Calculated properties

OFR2 predicts that the Zr_Y defect in YFeSi (space group No. 129) (site fraction 1/8) has an average DOS within approximately ±0.4 eV of the Fermi level of 0.829 states/eV per atom.
r²SCAN+D3(BJ) predicts that 4H-metallic silver (space group No. 194) has an average DOS within approximately ±0.4 eV of the Fermi level of 0.262 states/eV per atom.
PBEsol gives the Fe_Cr defect in CrPd₃Au₂ (space group No. 10) (site fraction 1/4) an average DOS within approximately ±0.4 eV of the Fermi level of 0.897 states/eV per atom, a spin polarisation in the vicinity of the Fermi level of -26.08 %, a net magnetic moment of the simulation cell (spin only) of 0.658 Bohr magnetons and a largest single-site spin moment (m_max) of 3.385 Bohr magnetons.
r2SCAN predicts that the neutral Hᵢ defect in TiHf₂NbC₄ (space group No. 10) (32-atom supercell) has an average DOS within approximately ±0.4 eV of the Fermi level of 0.241 states/eV per atom.
r2SCAN gives Mg5La6Ag (space group Cmmm) an average DOS within approximately ±0.4 eV of the Fermi level of 0.995 states/eV per atom.
HSE06 predicts that the Si_Al defect in Ti₅Al₂C₃ MAX phase (site fraction 1/8) has an average DOS within approximately ±0.4 eV of the Fermi level of 0.243 states/eV per atom.
PBEsol predicts that the neutral Vac_Ni defect in Ti₂CoNi₂Si₁₀ (space group No. 166) (45-atom supercell) has an average DOS within approximately ±0.4 eV of the Fermi level of 0.333 states/eV per atom.
r2SCAN gives the Ga_Sb defect (next to 3 Ni, 1 Rh and 6 Ti) in Ti₂RhNiSb₂ (space group No. 160) (site fraction 1/8) an average DOS within approximately ±0.4 eV of the Fermi level of 0.682 states/eV per atom.
LDA predicts that the Pb_Al defect in Cu₇Al (space group No. 225) (site fraction 1/4) has an average DOS within approximately ±0.4 eV of the Fermi level of 0.286 states/eV per atom.
rev-vdW-DF2 predicts that the Ga_Al defect (site 3 of 4) in Ru₄Cu₃Al₇ (space group No. 123) (Ga doping level: 14.3%) has an average DOS within approximately ±0.4 eV of the Fermi level of 0.360 states/eV per atom.
HSE06 gives the neutral Vac_Mo defect (site 1 of 3) in TaMo₃S₇Te (space group No. 156) (36-atom supercell) an average DOS within approximately ±0.4 eV of the Fermi level of 0.252 states/eV per atom.
HSE06 gives a vanadium atom occupying a tantalum lattice site (site 2 of 3) in Ta₆Mo (space group No. 139) (site fraction 1/30) an average DOS within approximately ±0.4 eV of the Fermi level of 0.937 states/eV per atom.
LDA gives Pd₃Ag (space group No. 65) an average DOS within approximately ±0.4 eV of the Fermi level of 1.152 states/eV per atom.
rev-vdW-DF2 gives the neutral Va_C defect (site 2 of 2) in Ta₃Nb₂VC₆ (space group No. 12) (36-atom supercell) an average DOS within approximately ±0.4 eV of the Fermi level of 0.403 states/eV per atom.
r²SCAN+SOC gives a neutral C vacancy (next to 6 Ti) in Ti3WAl2C2 (space group P3m1) (32-atom cell) an average DOS within approximately ±0.4 eV of the Fermi level of 0.465 states/eV per atom.
HSE06 predicts that Ba₂Au (space group No. 141) has an average DOS within approximately ±0.4 eV of the Fermi level of 0.705 states/eV per atom.